formula & case & method & remark & result \\
\hline
gaseous MoO2ClBr & name: bromochlorodioxomolybdenum & PBE0-D3(BJ)//ωB97X-D3(BJ) & not checked against measurements & vertical ionisation energy (VIE) 11.36 eV; adiabatic ionization energy 11.16 eV; EA_v 2.03 eV; adiabatic electron affinity 2.64 eV; VDE (anion) 3.11 eV \\
gaseous Zr(SH)2 & name: bis(sulfanyl)zirconium & CCSD(T)//ωB97X-D3(BJ) & not checked against measurements; a ground state's spin is unsure & vertical ionisation energy (VIE) 7.11 eV; adiabatic ionization energy 6.80 eV; EA_v 1.40 eV; adiabatic electron affinity 1.57 eV \\
gaseous SiCl3(dmae) & name: trichloro(2-dimethylaminoethoxy)silane & r2SCAN-D4//ωB97X-D3(BJ) & not checked against measurements & vertical ionisation energy (VIE) 8.37 eV; adiabatic ionization energy 7.47 eV; adiabatic electron affinity 0.48 eV; VDE (anion) 2.28 eV \\
gaseous Mo(NtBu)2Cl2 & name: bis(tert-butylimido)dichloromolybdenum & PBE0-D3(BJ)//ωB97X-D3(BJ) & not checked against measurements & vertical ionisation energy (VIE) 8.63 eV; adiabatic ionization energy 7.96 eV; EA_v 0.91 eV; adiabatic electron affinity 1.59 eV; VDE (anion) 2.14 eV \\
gaseous SnCl2Br2 & name: dibromodichlorotin & PBE0-D3(BJ)//ωB97X-D3(BJ) & not checked against measurements & vertical ionisation energy (VIE) 10.81 eV; adiabatic ionization energy 10.34 eV; EA_v 1.56 eV; adiabatic electron affinity 2.63 eV; VDE (anion) 3.61 eV \\
gaseous Se(SH)2 & name: bis(sulfanyl)selenium & r2SCAN-D4//ωB97X-D3(BJ) & not checked against measurements & vertical ionisation energy (VIE) 9.24 eV; adiabatic ionization energy 8.42 eV; adiabatic electron affinity 1.37 eV; VDE (anion) 2.45 eV \\
gaseous ZrCl2Br & name: bromodichlorozirconium & CCSD(T)//ωB97X-D3(BJ) & - & vertical ionisation energy (VIE) 8.00 eV \\
gaseous InH3(OMe2) & name: (dimethyl ether)trihydridoindium & r2SCAN-D4//ωB97X-D3(BJ) & not checked against measurements & vertical ionisation energy (VIE) 9.34 eV; adiabatic electron affinity (AEA) with the anion as a loose complex of fragments 0.26 eV; VDE (fragmented anion, loosely held together) 1.46 eV \\